Simulation summary

K₂Re₃S₆ (space group No. 15) by r2SCAN+rVV10 => net magnetic moment μ 0.00 Bohr magnetons per atom
ordered In₀.₅Al₀.₅Sb (space group No. 115) by HSE06 with spin-orbit coupling where it matters, averaged at 300 K, over all directions => HSE06 mean hole effective mass m_h* 0.29 m₀
Y₁₆Mo₁₅SbO₄₈ (space group No. 2) by r2SCAN+U => bulk modulus K 182 GPa
ordered Mg₀.₈Zn₀.₂O (space group No. 12) by DFT-HSE06 (remark: or more) => min[E_CB2(k) − E_CB1(k)] for k near the CBM (HSE06) 3 eV
Mo₂Ga₂C (space group No. 194) by DFT-r2SCAN => crystallographic density D_x 7.88 g/cc, formation energy with respect to competing phases 19 meV per atom, cohesive energy 5.06 eV atom⁻¹, total density of states (TDOS) at E_F 0.35 per eV per atom
Na₄CoO₃ (31-4) (space group No. 9) by r2SCAN+rVV10 (remark: may be polar) => specific surface energy 0.70 J/m2
Ge₅F₁₂ (space group No. 14) by derived from HSE06, and from the study of self-trapping (r2SCAN+rVV10, with the carrier's self-interaction removed), with any spin-orbit correction => calculated E_g (incl. any SOC shift) − STH level depth 2.38 eV
Cu₂Al₂TeS₃ (space group No. 5) by an optimally tuned hybrid (PBE-based, with a spin-orbit correction) => calculated band gap indirectness (E_dir − E_g) from the optimally tuned hybrid 0.00 eV
Sc4PS3 (space group Pm-3m) by DFT-r2SCAN => surface energy for the energetically favored orientation and termination 0.62 J/m2, electron work function for the energetically most favorable surface orientation and termination 2.66 eV
Ag₂₃Cu(PO₄)₈ (space group No. 82) by HSEsol => formation energy -1.17 eV atom⁻¹
Ca₈La₈Mn₇Fe₈RhO₄₈ (space group No. 1) by r2SCAN+U => cell volume per atom 11.4 A^3/atom
KSrBiHfO₆ (space group No. 216) by DFT-HSE06 => calculated energy gap 3.24 eV
cadmium gallium oxide spinel by DFT-r2SCAN => elastic shear modulus 59 GPa, Young's modulus E 159 GPa
Zr₄PdCd (space group No. 123), face: (0 0 1) by DFT-r2SCAN => minimum surface energy among terminations of the (001) plane 1.02 J/m2, (001) work function for the energetically most favorable termination 3.50 eV
BaSrHf₂O₆ (110) (space group No. 225) by the study of adsorption in HSE06 (starting from r2SCAN's structures) => DFT-HSE06 adsorption energy of atomic fluorine 0.042 eV
ordered Mg₀.₇₅Zn₀.₂₅Se (space group No. 215) by r2SCAN+rVV10, without spin-orbit coupling, at 300 K => DOS effective mass of electrons m_de 0.20 m₀, hole DOS mass 3.76 m₀